With band alignment (HSE06, as a correction to r²SCAN+U), we obtain for the (011) surface plane of CaNdNiTaO₆ in P1̄, no. 2 (remark: about 1.4 eV more on a face of like energy) a minimum carrier injection barrier from GaAs at the lowest-energy surface in HSE06 of 0.42 eV.